First-principles data

We ran rev-vdW-DF2 with spin-orbit coupling on an R-type MoSe2 homobilayer with AbA BcB stacking (under a vertical pressure of 2 GPa, sites lettered from the bottom, anions in capitals) (remark: not checked against measurements) and found that its VB splitting at K (top two bands) is 90 meV and its change in average atomic-site electrostatic potential from the bottom layer to the top layer is -75.2 mV.
We ran HSE06 on r²SCAN+rVV10 geometries on an R-type WSe2 homobilayer with AbA BcB stacking (at -1% biaxial strain, sites lettered from the bottom, anions in capitals) (remark: not checked against measurements) and found that its VB splitting at K (top two bands) is 47 meV and its change in average atomic-site electrostatic potential from the bottom layer to the top layer is -39.3 mV.